Computed values

TM run on TiNiSb (F-43m), Co substituting for Ni, 1 in 8 (remark: doubtful: it includes the strain energy of another functional's geometry) finished: substitution energy = -0.43 eV
vdW-DF-C09 run on ReCr2O6 (P42/mnm), (1 0 1)-oriented surface, 8.0 Å thick finished: net magnetization = 0.78 Bohr magnetons per atom
HSE03 run on Ta8Nb5 (P-1), (1 0 0)-oriented surface, 15.7 Å thick finished: work function φ = 4.12 eV
HSE06 run on Au3In4Sb2 (P3m1), neutral In self-interstitial, 36 atoms per supercell, pure elements as reference (remark: doubtful: it includes the strain energy of another functional's geometry) finished: defect formation energy = 1.59 eV
r2SCAN run on MnPdAl2 (P4/mmm), (1 1 0)-oriented surface, 8.0 Å thick finished: calculated band gap E_g = 0.00 eV
PET-MAD-S 1.6 (machine-learned potential) run on Hf4AlGe7 (C2), Al-site Zn, 1 of 4 replaced finished: substitution energy = 0.37 eV
PBEsol run on ZrSnTe4 (Imma), (1 1 0)-oriented surface, 5.6 Å thick finished: surface energy per unit area = 0.30 J m⁻²
r2SCAN+SOC run on MgY3Ag4 (P4/mmm), neutral Ag vacancy, 32-atom simulation cell finished: mean density of states in a window of roughly ±0.4 eV centred on E_F = 0.699 states/eV per atom